DFT results

crystal, symmetry, system, functional, remark, work function [eV]
Sc₆GeS₅(010) slab, C2/m, 5.5 Å thick, r2SCAN+SOC, -, 2.72
ZrTa₂Nb₃(110) slab, P4/mmm, 9.3 Å thick, HSEsol, -, 4.64
TiPSe(100) slab, Immm, 10.0 Å thick, DFT-r2SCAN, -, 4.92
NbNiAs, Pnma, "(100) surface, 6.2 Å film", DFT-PBEsol, -, 4.84
SrCu, -, "(112̄0) slab, thickness ~8 Å, Li replacing the outermost Cu atoms", DFT-HSE06, -, 2.95
Ge₂Te₃, R3̄m, "ultrathin sheet, 2 monolayers", DFT (LDA), -, 4.99
LaBr₂ (lanthanum(II) bromide), -, ultrathin sheet, DFT-r2SCAN, -, 4.06
SrScPd₂Al(100) slab, I4̄m2, 6.4 Å thick, vdW-DF, -, 2.94
AuAsTe(001) slab, C2/m, 19.7 Å thick, r2SCAN+D3(BJ), -, 4.52
In₆GaBi₂, -, "(001) slab, ≈8-Å-thick layer with the outermost In substituted by Sn, indices in the ordered crystal's lattice basis", DFT-PBEsol, -, 3.91
SnCoGe, F-43m, "(110) surface, 18.7 Å film", DFT-HSE06, -, 4.61
Ti₃Mo₂Pt(110) slab, P4/mmm, 4.4 Å thick, DFT-HSE06, -, 4.38
W₂Ga₂Al₇, -, "(010) slab, around 12 Å in thickness, indices relative to the ordered structure's axes", BEEF-vdW, -, 4.25
Rh₂CuAl₈(010) slab, C2/m, 6.8 Å thick, DFT (LDA), -, 4.58
La₂PtGa(100) slab, P2₁/m, 17.1 Å thick, DFT-PBEsol, -, 3.25
Au₂CuSn₃(010) slab, Cmcm, 11.2 Å thick, SG4, doubtful, 4.17
RuCu(112̄0) slab, P6̄m2, 3.9 Å thick, DFT-r2SCAN, -, 4.40
CaPt2AlSi, P4/nmm, "(100) surface, 4.1 Å film", HSE12, doubtful, 3.46
Co₃Si(100) slab, Cmcm, 9.3 Å thick, BLYP, -, 4.11
V₂Ru, -, "(0001) slab, approx. thickness: 13 Å, orientation: {111} (parent cubic basis), substitution: Cr for outermost V", DFT-HSE06, -, 4.45
LiSnS₂(101̄0) slab, R3̄m, 6.5 Å thick, DFT-PBEsol, -, 4.61
Ta₃WMo₈(001) slab, Immm, 14.3 Å thick, DFT-PBEsol, -, 4.14
Pd₄Au₃Sn(100) slab, I4/mmm, 8.4 Å thick, DFT-r2SCAN, -, 4.96
IrSn₄, -, "(100) slab, thickness ~13 Å, Ga replacing the outermost Sn atoms", optB86b-vdW, -, 4.26
CoPdP(100) slab, P4/nmm, 7.1 Å thick, optB88-vdW, -, 4.78
Ti₂TaNbC₄(110) slab, P4mm, 4.4 Å thick, DFT-PBEsol, -, 3.58
VMnCoSi(110) slab, F4̄3m, 7.9 Å thick, vdW-DF, -, 4.42
ScCu₄P₂(112̄0) slab, R3̄m, 5.9 Å thick, r2SCAN+rVV10, -, 4.64
Zr₄GeC₂As, -, "(112̄0) slab, thickness ~8 Å, Ti replacing the outermost Zr atoms", DFT-HSE06, doubtful, 3.93
RuPdGa₂(110) slab, P4/mmm, 10.8 Å thick, DFT-HSE06, -, 4.78
TiPt2Al, -, "(110) film, about 8 Å thick, with In for the outermost Al", DFT-r2SCAN, doubtful, 4.39
Pd₂Ni(001) slab, I4/mmm, 16.3 Å thick, PBEsol+SOC, -, 5.14